Hole-type charge carriers in LiCaSb (Pnma, orthorhombic) was studied in r2SCAN + SOC (remark: The undoped crystal's own electrons and holes change the coefficient by 10 μV/K or more up to 10¹⁸ per cm³ at 900 K, and the second set's often at heavier doping and lower temperature too. Those values hang on the gap, and on giving electrons and holes the same relaxation time. r2SCAN usually makes a gap too narrow. HSE06 gives these bands a gap of 1.06 eV), where its S at carrier concentration 1e+18 cm⁻³ and T = 300 K equals 337 μV K⁻¹, its S at carrier concentration 1e+19 cm⁻³ and T = 300 K equals 160 μV K⁻¹ and its S at carrier concentration 1e+20 cm⁻³ and T = 300 K equals 66 μV K⁻¹. Within r2SCAN + SOC, mobile electrons in HgCdTe<sub>2</sub> (Cm, monoclinic) (remark: The undoped crystal's own electrons and holes change the coefficient by 10 μV/K or more up to 10¹⁸ per cm³ at 600 K and up to 10¹⁸ at 900 K, and the second set's often at heavier doping and lower temperature too. Those values hang on the gap, and on giving electrons and holes the same relaxation time. r2SCAN usually makes a gap too narrow. HSE06 gives these bands a gap of 0.45 eV) is found to have a S at carrier concentration 1e+18 cm⁻³ and T = 300 K of -91 μV K⁻¹ and a S at carrier concentration 1e+19 cm⁻³ and T = 300 K of -39 μV K⁻¹. Holes in HfZr2Ni3PdAs4 (Pm) was studied in HSE06 + SOC, where its S at carrier concentration 1e+18 cm⁻³ and T = 300 K equals 6 μV K⁻¹, its S at carrier concentration 1e+19 cm⁻³ and T = 300 K equals 6 μV K⁻¹, its S at carrier concentration 1e+20 cm⁻³ and T = 300 K equals 9 μV K⁻¹ and its S at carrier concentration 1e+21 cm⁻³ and T = 300 K equals 13 μV K⁻¹. Within r2SCAN + SOC, electrons in CdSiSb2 (I-42d) (remark: The undoped crystal's own electrons and holes change the coefficient by 10 μV/K or more up to 10¹⁸ per cm³ at 900 K, and the second set's often at heavier doping and lower temperature too. Those values hang on the gap, and on giving electrons and holes the same relaxation time. r2SCAN usually makes a gap too narrow. HSE06 gives these bands a gap of 0.84 eV) is found to have a S at carrier concentration 1e+18 cm⁻³ and T = 300 K of -157 μV K⁻¹, a S at carrier concentration 1e+19 cm⁻³ and T = 300 K of -134 μV K⁻¹ and a S at carrier concentration 1e+20 cm⁻³ and T = 300 K of -97 μV K⁻¹. Mobile electrons in indium monotelluride (R3m, rhombohedral) was studied in HSE06 + SOC, where its S at carrier concentration 1e+18 cm⁻³ and T = 300 K equals -430 μV K⁻¹, its S at carrier concentration 1e+19 cm⁻³ and T = 300 K equals -241 μV K⁻¹, its S at carrier concentration 1e+20 cm⁻³ and T = 300 K equals -89 μV K⁻¹ and its S at carrier concentration 1e+21 cm⁻³ and T = 300 K equals -30 μV K⁻¹. Mobile electrons in Ca<sub>5</sub>Ge<sub>3</sub> (I4/mcm, tetragonal) was studied in HSE06 + SOC, where its S at carrier concentration 1e+18 cm⁻³ and T = 300 K equals 0 μV K⁻¹, its S at carrier concentration 1e+19 cm⁻³ and T = 300 K equals -3 μV K⁻¹, its S at carrier concentration 1e+20 cm⁻³ and T = 300 K equals -26 μV K⁻¹ and its S at carrier concentration 1e+21 cm⁻³ and T = 300 K equals -22 μV K⁻¹. Within r2SCAN + SOC, hole-type charge carriers in Sc<sub>2</sub>SiO<sub>4</sub>(CO<sub>3</sub>) (P-1, triclinic) (remark: The holes are so heavy that they may hop rather than move in bands, which the calculation assumes) is found to have a S at carrier concentration 1e+18 cm⁻³ and T = 300 K of 735 μV K⁻¹, a S at carrier concentration 1e+19 cm⁻³ and T = 300 K of 537 μV K⁻¹, a S at carrier concentration 1e+20 cm⁻³ and T = 300 K of 340 μV K⁻¹ and a S at carrier concentration 1e+21 cm⁻³ and T = 300 K of 152 μV K⁻¹. Hole-type charge carriers in Ag<sub>2</sub>HgGeSeS<sub>3</sub> (Cm, monoclinic) was studied in r2SCAN + SOC (remark: The undoped crystal's own electrons and holes change the coefficient by 10 μV/K or more up to 10¹⁹ per cm³ at 600 K and up to 10²⁰ at 900 K, and the second set's often at heavier doping and lower temperature too. Those values, of which some even have their sign reversed, hang on the gap, and on giving electrons and holes the same relaxation time. r2SCAN usually makes a gap too narrow. HSE06 gives these bands a gap of 1.04 eV), where its S at carrier concentration 1e+18 cm⁻³ and T = 300 K equals 624 μV K⁻¹, its S at carrier concentration 1e+19 cm⁻³ and T = 300 K equals 427 μV K⁻¹, its S at carrier concentration 1e+20 cm⁻³ and T = 300 K equals 239 μV K⁻¹ and its S at carrier concentration 1e+21 cm⁻³ and T = 300 K equals 81 μV K⁻¹. Within r2SCAN + SOC, hole-type charge carriers in KScS<sub>2</sub> (R-3m, rhombohedral) is found to have a S at carrier concentration 1e+18 cm⁻³ and T = 300 K of 519 μV K⁻¹, a S at carrier concentration 1e+19 cm⁻³ and T = 300 K of 327 μV K⁻¹, a S at carrier concentration 1e+20 cm⁻³ and T = 300 K of 168 μV K⁻¹ and a S at carrier concentration 1e+21 cm⁻³ and T = 300 K of 44 μV K⁻¹. Hole-type charge carriers in AgIn<sub>2</sub>AsS<sub>2</sub> (I-4m2, tetragonal) was studied in HSE06 + SOC, where its S at carrier concentration 1e+18 cm⁻³ and T = 300 K equals 496 μV K⁻¹, its S at carrier concentration 1e+19 cm⁻³ and T = 300 K equals 307 μV K⁻¹, its S at carrier concentration 1e+20 cm⁻³ and T = 300 K equals 144 μV K⁻¹ and its S at carrier concentration 1e+21 cm⁻³ and T = 300 K equals 49 μV K⁻¹. Electrons in PtP2S6 (C2) was studied in HSE06 + SOC, where its S at carrier concentration 1e+18 cm⁻³ and T = 300 K equals -588 μV K⁻¹, its S at carrier concentration 1e+19 cm⁻³ and T = 300 K equals -395 μV K⁻¹, its S at carrier concentration 1e+20 cm⁻³ and T = 300 K equals -232 μV K⁻¹ and its S at carrier concentration 1e+21 cm⁻³ and T = 300 K equals -103 μV K⁻¹. Within r2SCAN + SOC, mobile electrons in GaAlN<sub>2</sub> (Pmc2<sub>1</sub>, orthorhombic) is found to have a S at carrier concentration 1e+18 cm⁻³ and T = 300 K of -320 μV K⁻¹, a S at carrier concentration 1e+19 cm⁻³ and T = 300 K of -141 μV K⁻¹ and a S at carrier concentration 1e+20 cm⁻³ and T = 300 K of -38 μV K⁻¹. Mobile electrons in MgSc<sub>2</sub>HfS<sub>6</sub> (R3, rhombohedral) was studied in r2SCAN + SOC, where its S at carrier concentration 1e+18 cm⁻³ and T = 300 K equals -678 μV K⁻¹, its S at carrier concentration 1e+19 cm⁻³ and T = 300 K equals -481 μV K⁻¹, its S at carrier concentration 1e+20 cm⁻³ and T = 300 K equals -288 μV K⁻¹ and its S at carrier concentration 1e+21 cm⁻³ and T = 300 K equals -126 μV K⁻¹. Within r2SCAN + SOC, mobile electrons in BaNb<sub>4</sub>O<sub>11</sub> (P6<sub>3</sub>22, hexagonal) is found to have a S at carrier concentration 1e+18 cm⁻³ and T = 300 K of -648 μV K⁻¹, a S at carrier concentration 1e+19 cm⁻³ and T = 300 K of -451 μV K⁻¹, a S at carrier concentration 1e+20 cm⁻³ and T = 300 K of -264 μV K⁻¹ and a S at carrier concentration 1e+21 cm⁻³ and T = 300 K of -122 μV K⁻¹. Within r2SCAN + SOC, hole-type charge carriers in Au<sub>4</sub>SnP<sub>10</sub> (R3m, rhombohedral) (remark: The undoped crystal's own electrons and holes change the coefficient by 10 μV/K or more up to 10²⁰ per cm³ at 300 K, up to 10²⁰ at 600 K and up to 10²¹ at 900 K, and the second set's often at heavier doping and lower temperature too. Those values, of which some even have their sign reversed, hang on the overlap, and on giving electrons and holes the same relaxation time. r2SCAN can close a real gap. HSE06 gives these bands no gap) is found to have a S at carrier concentration 1e+18 cm⁻³ and T = 300 K of 0 μV K⁻¹, a S at carrier concentration 1e+19 cm⁻³ and T = 300 K of 1 μV K⁻¹, a S at carrier concentration 1e+20 cm⁻³ and T = 300 K of 4 μV K⁻¹ and a S at carrier concentration 1e+21 cm⁻³ and T = 300 K of 35 μV K⁻¹. Mobile electrons in BaCu<sub>2</sub>O<sub>2</sub> (I4<sub>1</sub>/amd, tetragonal) was studied in r2SCAN + SOC, where its S at carrier concentration 1e+18 cm⁻³ and T = 300 K equals -379 μV K⁻¹, its S at carrier concentration 1e+19 cm⁻³ and T = 300 K equals -190 μV K⁻¹ and its S at carrier concentration 1e+20 cm⁻³ and T = 300 K equals -57 μV K⁻¹.